First-principles data

Crystal; Symmetry; Case; Method; Remark; Result
SiCl2SiCl3 adsorbed on Co-precovered (2.7 nm⁻²) Si-terminated CoSi2(111); -; A = 1.12 nm²; rev-vdW-DF2; an adsorbate has partly split; "shortest bond from adsorbate Si to surface Co 2.19 Å; shortest bond from adsorbate Si to surface Si 2.39 Å; shortest bond from adsorbate Cl to surface Co 2.28 Å; longest Cl-Si bond length within the adsorbate 2.23 Å; Si-Si bond length within the adsorbate 2.88 Å"
gaseous NbH3; -; name: niobium trihydride; binary-encounter-Bethe (BEB) theory on Hartree-Fock orbitals with an ωB97M-V threshold; "not checked against measurements; Hartree-Fock's electronic state may differ from DFT's; a structure keeps a stray imaginary mode"; "electron-impact ionization rate coefficient (Maxwellian electrons, kT = 2 eV) 4.5e-16 m³/s; electron-impact ionization rate coefficient (Maxwellian electrons, kT = 3 eV) 3e-15 m³/s; electron-impact ionization rate coefficient (Maxwellian electrons, kT = 5 eV) 1.6e-14 m³/s; electron-impact ionization rate coefficient (Maxwellian electrons, kT = 10 eV) 6.7e-14 m³/s"
S adsorbed on clean Ir(111), coverage 3.9 nm⁻²; -; reaction S(g) → S(surface), cell area 0.76 nm²; rev-vdW-DF2//r2SCAN+rVV10; r2SCAN+rVV10 missed its lab check; mean reaction energy (from zero up to this coverage) -5.50 eV
amorphous Ta2O5 with 4.7 OH/nm²; -; reaction O-H* + Hf(MeCp)2Me2 → O-Hf(MeCp)2Me* + CH4 (Hf(MeCp)2Me2 = dimethylbis(methylcyclopentadienyl)hafnium), supercell area of 1.27 nm²; ωB97M-V//r2SCAN+rVV10; "not checked against measurements; one patch of a glass that a learned potential made; the slab has a lower form"; "reaction energy (from the separated reactants to the adsorbed products) -3.32 eV; reaction energy (from the separated reactants to the separated products) -3.04 eV; desorption energy of the gaseous product 0.27 eV"
In-Zn-O in the amorphous phase (In:Zn at. ratio 2:1); -; "O atom (bonded to 3 In and 1 Zn; 3.24 Å from the defect) at an O vacancy holding one H (charge +1; as H on metal; the missing O was bonded to 3 In and 1 Zn; nearest metals Zn at 1.8 Å, In at 2.1 Å, In at 2.3 Å, In at 2.6 Å and In at 3.4 Å)"; HSE06 on r2SCAN geometries; "such values missed their lab check; a learned potential made the glass"; quadrupole coupling C_Q of ¹⁷O 3.53 MHz
bare Mo(110) slab; -; "reaction Ru(tmm)(CO)3 → C7H5O3Ru* + H* (by C-H scission; Ru(tmm)(CO)3 = tricarbonyl(trimethylenemethane)ruthenium) at a full inhibitor layer of trimethoxy(propyl)silane (bound by Si(nPr)(OMe)3 → SiC5H13O2* + CH2O* + ½ H2; 2.0 per nm²), supercell area of 1.54 nm²"; r2SCAN+rVV10; "not checked against measurements; an unconfirmed saddle"; "transition-state energy (relative to the separated reactants) 0.19 eV; activation barrier (from the adsorbed state) 0.88 eV; shift of the transition-state energy by the inhibitor (inhibited less uninhibited surface, each at its best site) 5.38 eV"
NH2/NH-terminated amorphous Si3N4 (4.3 NH2/nm², 4.3 NH/nm²); -; reaction N-H* + TaCl5 → N-TaCl4* + HCl, 1.16 nm² periodic slab, gas held at 10 Pa; transition-state theory on rev-vdW-DF2//r2SCAN+rVV10; "not checked against measurements; its edge-sharing tetrahedra may be unusually reactive; one patch of a glass that a learned potential made; the adsorbed by-product has given its proton to another atom; the slab has a lower form"; "Arrhenius activation energy of desorption of the gaseous product (250 °C) 0.67 eV; log10 of the rate constant of desorption of the gaseous product in s⁻¹ (250 °C) 9.7"
the aqueous equilibrium [Mg(H2O)6]²⁺ + SO4²⁻ ⇌ [Mg(SO4)(H2O)5] + H2O; -; ligand, in any protonation state: sulfate; LC-ωPBE-D3(BJ)/SMD//B3LYP-D4 with no outer waters; "the same calculation in ωB97M-V/SMD missed its lab check; the method's mean absolute error on like measurements is 8.8 log units"; log10 of the binding constant at 25 °C 8.6
gaseous InMe(acac); -; name: (acetylacetonato)(methyl)indium; ωB97M-V without VV10//ωB97X-D3(BJ); not checked against measurements; mean static electronic polarizability 19.4 Å³
hydroxylated m-ZrO2(-111) surface (4.5 bridging OH/nm²); -; "reaction O-[C5H13O2Si]* + Hf(NMe2)4 → O-Hf(NMe2)3* + [C5H13O2Si]NMe2* (Hf(NMe2)4 = tetrakis(dimethylamido)hafnium) at a full inhibitor layer of trimethoxy(propyl)silane (bound by Si(nPr)(OMe)3 + H* → SiC5H13O2* + CH4O; 2.3 per nm²), less one molecule per cell,, 1.33 nm² periodic slab, gas held at 10 Pa"; transition-state theory on r2SCAN+rVV10; "not checked against measurements; from a constrained structure, not a true saddle; the true top may be higher; with estimated vibrations"; "log10 of the prefactor of the reaction from the adsorbed state in s⁻¹ (250 °C) 13.1; log10 of the rate constant of the reaction from the adsorbed state in s⁻¹ (250 °C) -13.7"
BuSH adsorbed on Ru(0001), with a quarter layer of O in hcp hollows (2×2); -; coverage 0.99 × 10¹⁴ cm⁻², molecular state; r2SCAN+rVV10; not checked against measurements; adsorption energy (negative if bound) -1.92 eV
pristine monoclinic HfO2(-111); -; "surface Hf atom (bonded to 6 O, and to O of the adsorbate; 1.3 Å below the adsorbate-free surface's top heavy atom) beside intact adsorbed CO2, 0.76 nm⁻² coverage"; PBEsol ΔSCF on r2SCAN+rVV10 geometries; "its lab check passed, but had no case like this; its calibration, in a metal, may not carry over; less sure for a transition metal in a compound"; core-level Hf 4f7/2 binding energy (from the vacuum level of the adsorbate-free surface, calibrated to one measured line) 21.35 eV
the gas-phase reaction AsH → As + H; -; -; CCSD(T)//PBE0-D3(BJ); -; bond dissociation enthalpy at 298 K 265.5 kJ/mol
orthorhombic Rb2Zn5Sb4 (rubidium zinc antimonide); Cmcm; relaxed using the r2SCAN functional, b the shortest axis and c the longest; r2SCAN + Boltzmann transport with a constant relaxation time; "this method missed its lab check on Hall coefficients for a constant mean free path; without dispersion, so weakly bound layers or chains may lie too far apart; its Fermi surface is small, so slight doping could change this greatly; it has a gap, or nearly one, in some functional, so may be no metal; a component's sign depends on the scattering that is assumed; so anisotropic that a polycrystal's value can lie far from the mean"; "ordinary weak-field Hall coefficient at 295 K (negative if electron-like) (field along a) -1650 ×10⁻¹⁰ m³/C; ordinary weak-field Hall coefficient at 295 K (negative if electron-like) (field along b) -1210 ×10⁻¹⁰ m³/C; ordinary weak-field Hall coefficient at 295 K (negative if electron-like) (field along c) -1060 ×10⁻¹⁰ m³/C; ordinary weak-field Hall coefficient at 295 K (negative if electron-like) (averaged over directions) -1310 ×10⁻¹⁰ m³/C"
SiBr2CH3 on a C54 TiSi2(131) surface terminated by both Si and Ti atoms (indexed with a < b < c); -; -; optB88-vdW//rev-vdW-DF2; "the same calculation in rev-vdW-DF2 missed its lab check; some starts fell apart, so it may be short-lived"; formation energy (against CH4(g), SiH4(g), HBr(g) and H2(g)) -3.72 eV
amorphous In-Ga-Zn oxide (In:Ga:Zn = 3:1:2); -; In atom (bonded to 6 O at 2.07 to 2.36 Å), defect-free, quenched sample 6; HSE06 on r2SCAN geometries; "such values missed their lab check, which had only other elements; a learned potential made the glass"; quadrupole coupling C_Q of ¹¹⁵In 145 MHz
a free-standing (011) film of 8 cation layers cut from polar orthorhombic (Pca21) Hf0.5Zr0.5O2; -; polar axis c, Hf and Zr in alternate planes, with 1 × (F⁻ added on the positive face and O replaced by F on the negative face) per 37 Å² cell; r2SCAN+rVV10; not checked against measurements; "change from the bulk in the spacing between cation layers 1 and 2 (counted from the polarization's positive face) -21.5 %; change from the bulk in the spacing between cation layers 2 and 3 (counted from the polarization's positive face) 10.1 %; change from the bulk in the spacing between cation layers 3 and 4 (counted from the polarization's positive face) -3.1 %; change from the bulk in the spacing between cation layers 4 and 5 (counted from the polarization's positive face) 2.5 %; change from the bulk in the spacing between cation layers 5 and 6 (counted from the polarization's positive face) -2.2 %; change from the bulk in the spacing between cation layers 6 and 7 (counted from the polarization's positive face) 4.5 %"
the gas-phase ion-pair formation e⁻ + ReO2Cl3 → ReO2Cl2⁺ + Cl⁻ + e⁻; -; -; ωB97M-V//ωB97X-D3(BJ); not checked against measurements; thermochemical threshold energy at 0 K 7.24 eV
the gas-phase dissociation TaO → Ta + O; -; -; r2SCAN-D4//ωB97X-D3(BJ); "not checked against measurements; includes a large, rough spin-orbit shift; an atom's spin-orbit lowering may be too small"; bond dissociation energy at 0 K 8.15 eV
Rh; Fm-3m; off-center B on Rh's site; r2SCAN + defect scattering theory; -; residual resistivity in the dilute limit 3.55 μΩ cm per at.%
NH2/NH3-terminated AlN(0001), with NH2 on 3/4 and NH3 on 1/4 of the topmost Al atoms; -; methoxo(methyl)bis(methylcyclopentadienyl)hafnium adsorbed, supercell area of 1.00 nm²; transition-state theory on rev-vdW-DF2//r2SCAN+rVV10; "not checked against measurements; the polar slab has an unscreened field"; "Arrhenius activation energy of molecular desorption (250 °C) 0.62 eV; log10 of the rate constant of molecular desorption in s⁻¹ (150 °C) 10.7; log10 of the rate constant of molecular desorption in s⁻¹ (250 °C) 12.1; log10 of the rate constant of molecular desorption in s⁻¹ (350 °C) 13.1"
near-interfacial O-DB (backed by 2 Hf, H added) in the amorphous HfO2/1L-WS2 stack; -; a-HfO2 side of interface 1, d = 1.2 Å; HSE06+D3(BJ); "one site in one model; a lower structure may be missing; not checked against measurements"; "binding energy (positive if bound) relative to interstitial H 5.6 Å into the amorphous HfO2 (Fermi level at the VBM of monolayer WS2) 0.67 eV; binding energy (positive if bound) relative to interstitial H 5.6 Å into the amorphous HfO2 (Fermi level at mid-gap of monolayer WS2) 0.67 eV; binding energy (positive if bound) relative to interstitial H 5.6 Å into the amorphous HfO2 (Fermi level at the CBM of monolayer WS2) 0.67 eV"
adsorbate cyclo[CH(CH2CH3)CH2CH2CH2CH2] on a NiAl(110) slab with Al and Ni both in the terminating layer; -; -; RPBE//rev-vdW-DF2; the same calculation in rev-vdW-DF2 missed its lab check; "adsorption energy (negative if bound) 0.33 eV; formation energy (against CH4(g) and H2(g)) 6.00 eV"
a-Al2O3/a-InGa3Zn2O8 interface with a nearby oxygen vacancy; -; z = 1.6 Å into a-InGa3Zn2O8 (z = 0 at interface 2), bonding neighbors: 1 Ga, 2 Zn; TASK; "one site in one model; includes a wider rearrangement of the stack; a lower structure may be missing; the same calculation in HSE06 missed its lab check"; effective correlation energy U (charge +1) -2.00 eV
cubic RuAl intermetallic; Pm-3m; Al-site Ru at the (110) generalized stacking fault, at the energy maximum along the [001] slip path,; PBEsol on r2SCAN geometries; "not checked against measurements; the reference site may not be converged; the straight path's top, though a path that relaxes sideways is lower"; "segregation energy (on the site nearest the fault plane, negative if bound) 0.745 eV; segregation energy (on the lowest site near the fault, negative if bound) 0.013 eV"
amorphous phase of InGaZnO4 (270 K/ps quench); -; O atom (bonded to 1 Ga and 2 Zn at 1.84 to 1.92 Å), no defects, quench #1; r2SCAN with semicore states; "such values missed their lab check; a learned potential made the glass"; quadrupole coupling C_Q of ¹⁷O 4.82 MHz
(0001) face of 4H-SiC terminated by hydrogen; -; reaction NH2(g) + H* → NH3(g) (abstraction by a radical) at a surface Si atom, simulation cell of area 0.98 nm²; r2SCAN+rVV10; its k-points omit Γ, so the gap may be too wide; "calculated gap of the thin slab with its surface states (before the step) 3.15 eV; calculated gap of the thin slab with its surface states (at the transition state) 2.57 eV; calculated gap of the thin slab with its surface states (after the step, with any gaseous product gone) 1.74 eV"
amorphous In-Ga-Zn oxide (In:Ga:Zn = 1:1:2); -; O atom (bonded to 2 In and 1 Zn at 1.91 to 2.07 Å), defect-free, quenched sample 6; LAK on r2SCAN geometries; "such values missed their lab check; a learned potential made the glass"; quadrupole coupling C_Q of ¹⁷O 2.99 MHz
amorphous mixed oxide of indium, gallium and zinc in the atomic proportions 5:1:6; -; "O atom (bonded to 1 Ga and 2 Zn; 3.47 Å from the defect) at an O vacancy (charge 0; the missing O was bonded to 1 In and 3 Zn; nearest metals In at 1.5 Å, Zn at 1.8 Å, Zn at 1.9 Å, Zn at 2.6 Å and Zn at 3.0 Å)"; HSE06 on r2SCAN geometries; "such values missed their lab check; a learned potential made the glass"; quadrupole coupling C_Q of ¹⁷O -3.28 MHz
the reaction SiI2OCH(CH2N(CH3)2)(CH3)* → SiIOCH(CH2N(CH3)2)(CH3)* + I* on Si-terminated NiSi2(111); -; -; rev-vdW-DF2; not checked against measurements; reaction energy (each species adsorbed separately) 0.02 eV
aqueous conversion of [Sb(H3SiO4)(OH)2(H2O)] (seesaw, singlet, ligand bound by 1 O, protonated at O ×3) to [Sb(H3SiO4)(OH)2] (trigonal pyramidal, singlet, ligand bound by 1 O, protonated at O ×3); -; "balanced by liquid water; ligand, in any protonation state: silicate"; PBE0-D3(BJ)/SMD//B3LYP-D4 with no outer waters; not checked against measurements; standard Gibbs energy change at 25 °C -10.8 kJ/mol
wz-AlN:In (8.33 at.% of cations) with In in unbroken [0001] columns; -; variable-cell relaxation to zero stress, Al44In4N48 supercell; PBEsol; -; "static permittivity perpendicular to c (at fixed strain) 8.60; static permittivity along c (at fixed strain) 10.12"